DFT results

LiP in P21/c by r2SCAN meta-GGA => ΔEf -0.61 eV per atom
BeS in P42/mnm by HSE06 hybrid DFT => ΔEf -1.14 eV per atom; vs experimental value: BeS (F-43m): formation enthalpy -55.8 kcal/mol, or -1.21 eV/atom (298 K)
AcBiBr in Cmcm by r2SCAN+rVV10 => ΔEf -1.56 eV per atom
S2SbTl in Cm by HSE06 hybrid DFT => ΔEf -0.30 eV per atom